{"compound": "solid Tb(bipy)(hfac)3", "system": "ordered model of a disordered molecular solid, P1̄ symmetry, primitive-cell Z = 4", "method": "rev-vdW-DF2", "remark": "this method missed its lab check on differences between like compounds; this functional's sublimation energies depend on the pseudopotentials", "sublimation energy at 0 K without ZPE [kJ mol⁻¹]": 166.0, "estimated sublimation enthalpy ΔH_sub at 298 K (static ΔE_sub − 2RT) [kJ mol⁻¹]": 161.1, "cohesive energy of the crystal relative to unrelaxed molecules [kJ mol⁻¹]": 181.8, "conformational energy change from the in-crystal to the relaxed gas-phase geometry [kJ mol⁻¹]": -15.8}
{"compound": "amorphous In-Ga oxide (In:Ga = 1:2)", "system": "Ga atom (neighbours O at 1.82, 1.84, 1.85 and 1.86 Å; nearest metal Ga at 2.97 Å; 6.5 Å from the defect) at an O vacancy holding one H (charge 0; as H on metal; the missing O was bonded to 2 In and 2 Ga; nearest metals Ga at 1.7 Å, Ga at 2.3 Å, In at 2.4 Å, In at 2.6 Å and Ga at 3.6 Å)", "method": "LAK on r2SCAN geometries", "remark": "a learned potential made the glass; it may ionize in a larger cell; this form is never the stable one in HSE06", "spin-up minus spin-down s-electron count in the atomic PAW sphere [electrons]": 0.008, "atomic p spin population (PAW sphere) [electrons]": 0.006, "d spin density integrated over the atom's PAW sphere [electrons]": 0.002}
{"compound": "amorphous InGaO_x (In/Ga = 1/5)", "system": "O atom (bonded to 1 In and 2 Ga; 3.38 Å from the defect) at an O vacancy holding two H (charge +2; as one H on metal and a hydroxyl; the missing O was bonded to 1 In and 2 Ga; nearest metals Ga at 1.8 Å, Ga at 1.9 Å, In at 2.3 Å, Ga at 3.1 Å and Ga at 3.3 Å)", "method": "DFT (r2SCAN)", "remark": "such values missed their lab check; a learned potential made the glass", "¹⁷O QCC (C_Q) [MHz]": 5.86, "asymmetry parameter η of the electric field gradient tensor": 0.39}
{"compound": "3C-silicon carbide", "system": "cobalt substituting for silicon, 3C polytype, charge -1, spin 2, about D2d symmetry, nucleus: Si with 4 C at 1.85 to 1.90 Å, 3.07 Å from the atom with the most spin, mean of 4 alike", "method": "PBEsol on HSE06 geometries", "remark": "not a gapped ground state in this method; the isotropic part lacks core polarization", "Fermi-contact hyperfine coupling a for silicon-29 [MHz]": -3.77, "²⁹Si anisotropic HFCC A_aniso (A∥ = A_iso + 2A_aniso) [MHz]": -0.62}
{"compound": "layered hexagonal (held flat) ZnO with Si on 2.08% of the cation sites and compensating vacancies on 2.08% of the cation sites", "system": "stress-free, one quasi-random Zn46SiO48 cell", "method": "DFT (r2SCAN)", "remark": "not checked against measurements", "energy referenced to the wurtzite polymorph [meV per formula unit]": 110.6}
{"compound": "amorphous In-Zn oxide (In:Zn = 2:1)", "system": "O atom (bonded to 3 In; 3.87 Å from the defect) at interstitial H (charge -1; as H on metal; nearest metals In at 1.8 Å, In at 1.9 Å, In at 3.0 Å, In at 3.4 Å and Zn at 3.7 Å)", "method": "LAK on r2SCAN geometries", "remark": "such values missed their lab check; a learned potential made the glass; usually not the lowest form at this charge; includes a lasting rearrangement of the glass", "¹⁷O QCC (C_Q) [MHz]": 3.48}
{"compound": "gas-phase dissociative ionization e⁻ + Sc(OH)(OiPr)2 → Sc(OiPr)2⁺ + OH + 2 e⁻", "method": "r2SCAN-D4//ωB97X-D3(BJ)", "remark": "not checked against measurements", "0 K thermochemical threshold energy [eV]": 10.69}
{"compound": "amorphous GaZnO_x (Ga/Zn = 1/2)", "system": "Zn atom (bonded to 5 O; 3.14 Å from the defect) at interstitial H (charge -1; as H on metal; nearest metals Zn at 1.6 Å, Zn at 1.7 Å, Zn at 2.3 Å, Zn at 2.5 Å and Ga at 2.9 Å)", "method": "DFT (r2SCAN)", "remark": "such values missed their lab check; a learned potential made the glass; usually not the lowest form at this charge", "⁶⁷Zn C_Q [MHz]": 14.7, "asymmetry parameter η of the electric field gradient tensor": 0.53}
{"compound": "amorphous In-Ga-Zn-O (In:Ga:Zn = 3:2:1)", "system": "O atom (bonded to 2 In and 1 Ga at 1.82 to 2.17 Å), pristine structure from quench run 4", "method": "LAK on r2SCAN geometries", "remark": "such values missed their lab check; a learned potential made the glass", "¹⁷O QCC (C_Q) [MHz]": 2.95}
{"compound": "clean Cu₂O(111)", "system": "C atom (bonded to O and Mo, and to O and 2 Cu of the surface) of intact adsorbed Mo(CO)6, adsorbed at a surface density of 0.81 × 10¹⁴ per cm²", "method": "r2SCAN on r2SCAN+rVV10 geometries", "remark": "another termination may be more stable; the surface is metastable, as it has a lower form; partly dissociated, with a bond stretched by over 18%; includes a rearrangement of the slab; a bond of the surface opens; less sure, as electrons probably drifted into a level that the hole pulls down", "C Bader charge (core-hole state, incl. hole charge) [e]": 0.27, "screening electrons gained by the adsorbate with the core hole (Bader count, which overstates charge transfer)": 1.08}
{"compound": "Mo", "space_group": "Im-3m", "system": "F-S pair (F off-centre on a vacant Mo site and S on Mo's site), 108-site supercell, 2.67 Å apart, on lattice sites 2.73 Å apart, sharing no host neighbours, F beside 4 Mo", "method": "RPBE on rescaled r2SCAN geometries", "remark": "the same calculation in r2SCAN missed its lab check on indium's pairs in Cu and Ag; may include binding to the vacancy beside F", "Eb (positive if bound) [eV]": 1.119}
{"compound": "amorphous GaZnO_x (Ga/Zn = 5/1)", "system": "O atom (bonded to 3 Ga; 3.28 Å from the defect) at an O vacancy (charge +2; the missing O was bonded to 3 Ga; nearest metals Ga at 2.2 Å, Ga at 2.4 Å, Ga at 2.5 Å, Ga at 2.5 Å and Ga at 2.8 Å)", "method": "LAK on r2SCAN geometries", "remark": "such values missed their lab check; a learned potential made the glass; includes a lasting rearrangement of the glass", "¹⁷O QCC (C_Q) [MHz]": 5.21}